Computed values

wolframite-type InTaO<sub>4</sub> by GGA-PBEsol (remark: doubtful: two programs disagree under PBEsol) => extinction coefficient at 193 nm 1.560
SrVSbO6 (P-1), P-1 order with 67% unlike pairs by r²SCAN (remark: doubtful: two programs disagree under PBEsol) => extinction coefficient at 193 nm 1.075
ordered ZnSe<sub>0.125</sub>Te<sub>0.875</sub> (Pmm2), shear strain of +3.6% between the [100] and [001] directions by TPSSh (remark: doubtful) => extinction coefficient at 193 nm 2.164
PdTeO<sub>3</sub> (P2<sub>1</sub>/m) by rev-vdW-DF2 => extinction coefficient at 193 nm 1.547
2H-YCuO<sub>2</sub>, -4.5% biaxial strain parallel to (0001) by r²SCAN (remark: doubtful: two programs disagree under PBEsol) => extinction coefficient at 193 nm 0.705
Cs<sub>3</sub>H<sub>2</sub>F (I4/mmm) by GGA-PBEsol => extinction coefficient at 193 nm 0.733
YGaN<sub>2</sub> (P-3m1) by GGA-PBEsol => extinction coefficient at 193 nm 1.833
BaRhO<sub>3</sub> (P6<sub>3</sub>/mmc) by TPSS (remark: doubtful) => extinction coefficient at 193 nm 1.095
ordered Si<sub>0.5</sub>Ge<sub>0.5</sub>O<sub>2</sub> (I-4) by GGA-PBEsol (remark: doubtful: two programs disagree under PBEsol) => extinction coefficient at 193 nm 0.577
SrBF<sub>5</sub> (Pmn2<sub>1</sub>) by HSE06+BSE => extinction coefficient at 193 nm 0.000
AsSeCl (P2<sub>1</sub>/m) by rev-vdW-DF2 => extinction coefficient at 193 nm 1.687
Ga<sub>2</sub>AlN<sub>2</sub>P (Imm2) by GGA-PBEsol => extinction coefficient at 193 nm 2.209
YGeTaO<sub>6</sub> (P312) by N12 => extinction coefficient at 193 nm 0.660
Hf3Mn2Ag (P4/mmm) by r²SCAN (remark: doubtful: two programs disagree under PBEsol) => extinction coefficient at 193 nm 2.606
HSbTe2 (C2/m) by rev-vdW-DF2 => extinction coefficient at 193 nm 1.408
ZnTa2O6 (P42/mnm) by GGA-PBEsol (remark: doubtful: two programs disagree under PBEsol) => extinction coefficient at 193 nm 1.275
BaBF<sub>5</sub> (Pmn2<sub>1</sub>) by HSE06+BSE => extinction coefficient at 193 nm 0.000
SrAl2P2 (P63/mmc) by GGA-PBEsol => extinction coefficient at 193 nm 2.239
CsAgCdSe2 (I-4m2) by GGA-PBEsol => extinction coefficient at 193 nm 2.176
SrCaRu2O6 (P4/mmm) by r²SCAN (remark: doubtful: two programs disagree under PBEsol) => extinction coefficient at 193 nm 1.298
Be<sub>4</sub>CdTe<sub>5</sub> (I-4m2) by GGA-PBEsol => extinction coefficient at 193 nm 2.653
LiAg<sub>2</sub>Cl<sub>3</sub> (Cmmm) by GGA-PBEsol (remark: doubtful: it relaxed to a cell whose proportions differ from the given one's by over 8%) => extinction coefficient at 193 nm 0.797, long-wavelength refractive index (mean over directions) 2.153
MgCdSn<sub>2</sub>O<sub>4</sub> (Pmm2) by rev-vdW-DF2 => extinction coefficient at 193 nm 1.043
SnO<sub>2</sub> (Ama2) by GGA-PBEsol (remark: doubtful: two programs disagree under PBEsol) => extinction coefficient at 193 nm 0.377
AgCoRhF6 (P312) by GGA-PBEsol (remark: doubtful: two programs disagree under PBEsol) => extinction coefficient at 193 nm 0.990